DFT results

[HSE06] CdZn3TeSe3 [Pm] (remark: without LO-TO splitting): highest zone-center phonon = 212 cm⁻¹
[r2SCAN] GaAl2PBi2 [Imm2]: formation energy = -0.15 eV per atom